Computed values

* Ga2PN in P-4m2, tetragonal: LAK ΔEf -0.38 eV/atom
* MnFeSe2 in P-3m1, trigonal, -1.6% [0001] uniaxial strain: PBE lattice constant a 3.826 Å, c 5.210 Å, crystal density 6.755 g/cm3, mean NN distance 2.515 Å, shortest Mn nearest-neighbour distance 2.605 Å, longest center-to-vertex distance in the Mn coordination polyhedron 2.652 Å
* TaVSe5 in C2/m, monoclinic: PBE d_avg (Se site to first-shell neighbours) 2.497 Å
* MoReTe4 in P-6m2: PBE (remark: doubtful: it includes the strain energy of another functional's geometry) ΔEf 0.03 eV/atom
* AgTa2S4, 2D form: PBE+SOC vacuum work function 5.61 eV
* In3PAs2 in I-4m2: PET-OMat-S (machine-learned potential) lowest zone-center optical phonon frequency (negative if imaginary) 51.30 cm^-1
* CuAu-I ordered Ga0.5In0.5As, -1% (001) biaxial strain: LDA lowest zone-center optical phonon frequency (negative if imaginary) 54.89 cm^-1
* MgCdSn2O6 in R3: PBEsol electron effective mass m* 0.22 m_0
* W2Mo2S3Se5 in P3m1, -3% biaxial strain in the (0001) plane: LDA directionally averaged hole effective mass (harmonic mean) 1.293 m_0
* ZnReS4 in P2/m, at 12 GPa: PBEsol average DOS within approximately ±0.2 eV of the Fermi level 0.432 states/eV per atom
* Sn5Si6 in C2/c: PBEsol volume 21.3 A^3/atom
* W2MoO9 in P-3m1, trigonal: CHGNet 0.3.0 (machine-learned potential) G_VRH 88.53 GPa, Hill-averaged Young's modulus 229.9 GPa, elastic tensor component C11 302.0 GPa, elastic tensor component C12 108.0 GPa, elastic tensor component C13 159.1 GPa, elastic tensor component C33 254.9 GPa
* Bi2RuAlO6 in Fm-3m, cubic, 4 GPa: PBE (remark: doubtful) net magnetic moment μ 0.05 μB/atom
* ordered W0.5Mo0.5N in P3m1, trigonal, +2% (0001) biaxial strain: rSCAN average DOS within approximately ±0.4 eV of the Fermi level 0.382 states/eV per atom
* Bi2PbSnO6 in R-3, rhombohedral: MACE-MPA-0 (machine-learned potential) elastic tensor component C44 30.72 GPa, Poisson's ratio νH in the Hill approximation 0.307, longitudinal wave velocity of the polycrystalline aggregate 3.653 km/s, speed of sound (shear waves, polycrystal) 1.927 km/s, elastic Debye temperature θD 249.1 K
* Pt2Cu in I4/mmm, tetragonal: MACE-MPA-0 (machine-learned potential) ΔEf -0.10 eV/atom
* NaLaTi2O6 in I-42m, tetragonal, +2.4% biaxial strain parallel to (001), zero out-of-plane strain: SevenNet-0 (machine-learned potential) strain energy Es 14.63 meV per atom, avg. in-plane stress (+ = tension) 8.015 GPa
* InGaSeTe, 2D form: HSE06 (remark: doubtful) ionization potential (IP) 5.88 eV
* Zn in R-3m, rhombohedral: optB88-vdW average DOS within approximately ±0.2 eV of the Fermi level 0.302 states/eV per atom
* ZrAg in Pm-3m: rVV10 average DOS within approximately ±0.2 eV of the Fermi level 1.576 states/eV per atom, average Fermi velocity 2.749 10⁵ m/s, energy relative to the P4/nmm phase 153.3 meV per atom
* InGa2AlO6 in R3, rhombohedral, -1.5% (0001) biaxial strain: MACE-MPA-0+D3(BJ) (machine-learned potential) strain energy Es 6.201 meV per atom, avg. in-plane stress (+ = tension) -6.658 GPa
* rutile SnO2, 12 GPa: PBE electron effective mass m* 0.16 m_0 [observed: SnO2 (P42/mnm) at ambient pressure: electron mass 0.3 m_e (density-of-states)]
* FeB2 in P6/mmm, hexagonal, -2.4% [0001] uniaxial strain: CHGNet 0.3.0 (machine-learned potential) strain energy Es 2.330 meV per atom, σ (uniaxial, tension positive) -3.445 GPa
* ZrSnTe in P4/nmm, tetragonal, in the ZrGeTe lattice: MACE-MPA-0 (machine-learned potential) elastic tensor component C44 80.89 GPa, Poisson's ratio νH in the Hill approximation 0.287, longitudinal wave velocity of the polycrystalline aggregate 5.697 km/s, speed of sound (shear waves, polycrystal) 3.113 km/s, elastic Debye temperature θD 371.1 K
* TaSiC2 in P3m1, trigonal, 12% unlike-species pairs, P3m1 ordering: RPBE (remark: doubtful: it includes the strain energy of another functional's geometry) total-energy difference E − E(ordered P63mc) -129.6 meV per atom
* Sc2O3 in P-3m1, trigonal: PBE lowest zone-center optical phonon frequency (negative if imaginary) 176.9 cm^-1, direction-averaged optical dielectric constant 5.153 [observed: Sc2O3 (Ia-3): electronic permittivity 4 (square of refractive index)]
* ordered W0.5Mo0.5O3, 2D form: LDA (remark: doubtful) ionization potential (IP) 8.22 eV
* CdAs2O6 in P-31m, trigonal: MACE-MPA-0 (machine-learned potential) G_VRH 59.96 GPa, Hill-averaged Young's modulus 156.3 GPa, elastic tensor component C11 289.9 GPa, elastic tensor component C12 129.3 GPa, elastic tensor component C13 63.30 GPa, elastic tensor component C33 168.9 GPa
* Na2GeO3 in Cmc2_1, orthorhombic, +3% biaxial strain parallel to (001), zero out-of-plane strain: r2SCAN (remark: doubtful) directionally averaged hole effective mass (harmonic mean) 3.483 m_0
* SrTiPt2Ga2 in Imm2, orthorhombic: PBE average DOS within approximately ±0.2 eV of the Fermi level 0.693 states/eV per atom
* Pb2Si6CGe7 in P3m1, trigonal: PET-OMat-S (machine-learned potential) (remark: without LO-TO splitting) ω_max(Γ) 690 cm^-1
* Nb2Ru4CuAl3 in Amm2, +1.6% biaxial strain in the (010) plane: r2SCAN (remark: doubtful) shortest Ru nearest-neighbour distance 2.604 Å